## Ga5InN6 (space group P3m1), neutral nitrogen vacancy (V_N) (site 1 of 6), 36-atom host supercell
r2SCAN results
calculated largest gap near EF: 1.190 eV
calculated electronic gap between occupied and empty levels: 0.000 eV

## Ge2N2O (010) (space group Cmc2_1), 8.7-Å-thick slab
PBEsol results
surface energy per unit area: 1.62 J/m2

## zincblende AlAs (110) (space group F-43m), 12.2-Å-thick slab
PBEsol results
remark: doubtful: it includes the strain energy of another functional's geometry
surface energy per unit area: 0.80 J/m2

## ordered PdSi0.75Ge0.25 (space group Pm)
r2SCAN results
remark: doubtful: it includes the strain energy of another functional's geometry
mixing enthalpy with respect to Pnma PdGe and Pnma PdSi: 5.147 meV/atom